Computed values

HISS run on cubic Sc2O3 in Ia-3, N on O's site, net spin 0 μB at charge +1 and 1 μB at charge 0 (remark: a lower electronic state was found; such values missed their lab check) finished: relaxation energy (charge +1, from the geometry of charge 0) = 2.55 eV, relaxation energy (charge 0, from the geometry of charge +1) = 4.32 eV
HISS run on rutile titanium dioxide, point defect Va_Ti, total magnetization (μB): 2 for q = 0, 1 for q = -1 (remark: one charge is never the lowest (negative U); depends on the cell's size; such values missed their lab check) finished: relaxation energy (charge 0, from the geometry of charge -1) = 1.81 eV, relaxation energy (charge -1, from the geometry of charge 0) = 1.88 eV
hybrid DFT (HSE06) run on alpha-Al2O3 in R-3c, interstitial Al, net spin 0 μB at charge -1 and 1 μB at charge -2, in a metastable form at charge -1 (remark: a lower electronic state was found; from an extrapolated curve; such values missed their lab check) finished: relaxation energy (charge -2, from the geometry of charge -1) = 2.52 eV, Huang Rhys factor (charge -2, from the geometry of charge -1) = 45
DFT (r2SCAN) run on monoclinic gallium oxide, C_O-H_i complex, 3-fold Ga-coordinated O site, mean distance 1.91 Å, total magnetic moment 0 μB for q = +3 and 1 μB for q = +2, metastable configuration for q = +3 (remark: it has rearranged away from the named sites; one charge is never the lowest (negative U); such values missed their lab check) finished: relaxation energy (charge +3, from the geometry of charge +2) = 2.08 eV